Calculated properties

1. cubic Mo (molybdenum) in Im-3m, substitutional-interstitial Si-N pair (Si on the Mo site), 108-site supercell, 1.76 Å apart, sharing no host neighbours, N beside 5 Mo: PBEsol on rescaled r²SCAN geometries (remark: not checked against measurements; the interaction reaches far, so further shells and periodic images may matter) binding energy E_b (positive values indicate an attractive interaction) 0.653 eV